DFT results

InGaZnO4 with an amorphous structure, In atom (neighbours O at 2.07, 2.11, 2.19, 2.27, 2.28 and 2.33 Å; nearest metal Zn at 2.99 Å; 6.43 Å from the defect) at an O vacancy holding one H (charge 0; as H on metal; the missing O was bonded to 1 In, 2 Ga and 1 Zn; nearest metals Ga at 1.8 Å, Zn at 2.1 Å, In at 2.3 Å, Ga at 2.4 Å and In at 3.3 Å) by HSE06 on r2SCAN geometries (remark: a learned potential made the glass; it may ionize in a larger cell; this form is never the stable one in HSE06) -> Ns↑ − Ns↓ in the atom's PAW sphere 0.002 electrons, on-site p spin magnetisation within the PAW radius 0.000 electrons, nd↑ − nd↓ in the atom's PAW sphere 0.000 electrons